First-principles data

| Compound | Theory | Remark | Result |
|---|---|---|---|
| Al diffusion along the Σ7 (321)[-111] symmetric tilt grain boundary in bcc Mo | GGA-PBEsol | the same calculation in r2SCAN missed its lab check | relative stability of substitutional Al (energy above the lowest-energy Al state there) 0.00 eV; energy of the Al–vacancy complex on Mo sites above the most stable Al configuration there 1.47 eV; Al interstitial(cy) energy relative to the Al ground-state configuration there 1.47 eV |
| Al diffusion in fcc Rh (bulk) | GGA-PBEsol | the same calculation in r2SCAN missed its lab check | relative stability of substitutional Al (energy above the lowest-energy Al state there) 0.00 eV; energy of the Al–vacancy complex on Rh sites above the most stable Al configuration there 2.00 eV |
| Al diffusion along the Σ3 (112)[1-10] symmetric tilt grain boundary in fcc Cu | RPBE | the same calculation in r2SCAN missed its lab check | relative stability of substitutional Al (energy above the lowest-energy Al state there) 0.00 eV; energy of the Al–vacancy complex on Cu sites above the most stable Al configuration there 0.72 eV; Al interstitial(cy) energy relative to the Al ground-state configuration there 1.11 eV |